First-principles data

- F₆OsRb₂ in P3̄m1: DFT-HSE06 calculated least direct gap 2.33 eV
- Mg₂PtZr₆ in I4/mmm: DFT-PBE energy of formation -0.22 eV per atom